Task: estimate the PET-OMat-S (machine-learned potential) result for RuCu11 (C2/m).
Answer: VRH shear modulus G 52.36 GPa, Hill-averaged Young's modulus 140.8 GPa, Poisson's ratio (Voigt–Reuss–Hill average) 0.345, v_L (polycrystal) 4.904 km/s, transverse acoustic velocity v_T in polycrystalline form 2.387 km/s and Debye temperature from elastic constants 348.3 K

Task: estimate the LDA result for Pd5Ni (P-62m).
Answer: magnetic moment per atom 0.3 Bohr magnetons per atom

Q: What does HSE06+BSE give for 2H-ScCuO2 (under +3.6% shear between [1-100] and [11-20])?
A: The n(589 nm) with excitonic effects is 2.500.

Q: What does r2SCAN+D3(BJ) give for C18H12N2S2 (P-1) (remark: without LO-TO splitting)?
A: The highest phonon wavenumber at q = 0 (without LO–TO splitting) is 3296 cm⁻¹.